Computed values

At the rev-vdW-DF2 level, Mo4S6SeTe [#156] (remark: doubtful: it includes the strain energy of another functional's geometry) shows a formation energy of -0.85 eV/atom. According to DFT (PBE), ordered GaP0.6As0.4 [#160] has a transverse speed of sound in a polycrystal of 3.234 km/s and an elastic Debye temperature of 380.7 K. According to PET-MAD-S 1.6 (machine-learned potential), ordered Sn0.25Si0.75 [#115] (applied [100]–[001] shear of +5.4%) has an energy relative to the unstrained cell of 11.81 meV/atom and a shear stress of 2.955 GPa. At the DFT (PBEsol) level, anti-CdI2-type Ti2O ((0001) biaxial strain, ε = -4.5%) shows a density of states within about 0.2 eV of the Fermi level of 0.406 states/eV per atom and a mean Fermi velocity of 3.559 10⁵ m/s. At the SevenNet-l3i5 (machine-learned potential) level, Pt5NiGe2Si2 [Cm] (remark: without LO-TO splitting) shows a highest zone-center phonon of 391 cm-1. According to PBE+D3, AgBiO2 [#26] ((001) biaxial strain, ε = -2%) (remark: doubtful: the k-points may have missed a band edge, or a crossing of bands) has a calculated band gap of 0.85 eV. At the r2SCAN meta-GGA level, TaNbO5 [#12] (C2/m-ordered, unlike-pair fraction 100%) shows an energy relative to the C2/m order with 0% unlike pairs of 1.262 meV/atom. At the DFT (PBEsol) level, CaMgGe2Si2 [#160] shows a volume of 21.0 Å³/atom.